With HISS, we obtain for near-interfacial V_O defect with one N atom added, a-Al<sub>2</sub>O<sub>3</sub> on a-InGaZn<sub>4</sub>O<sub>7</sub> (0.4 Å from interface 2 on the amorphous Al<sub>2</sub>O<sub>3</sub> side) (remark: one site in one model; shallow levels aren't counted) a stable charge state q at E<sub>F</sub> = E<sub>V</sub> (amorphous InGaZn<sub>4</sub>O<sub>7</sub>) of 1 e and an equilibrium defect charge in the n-type limit, E<sub>F</sub> = E<sub>C</sub> of amorphous InGaZn<sub>4</sub>O<sub>7</sub> of -1 e.

With HSE, we obtain for near-interfacial V_O defect with one N atom added, a-HfO<sub>2</sub> on a-InGaZn<sub>4</sub>O<sub>7</sub> (2.7 Å from interface 1 on the amorphous InGaZn<sub>4</sub>O<sub>7</sub> side) (remark: one site in one model; shallow levels aren't counted; includes a wider rearrangement of the stack) a stable charge state q at E<sub>F</sub> = E<sub>V</sub> (amorphous InGaZn<sub>4</sub>O<sub>7</sub>) of 3 e and an equilibrium defect charge in the n-type limit, E<sub>F</sub> = E<sub>C</sub> of amorphous InGaZn<sub>4</sub>O<sub>7</sub> of -1 e.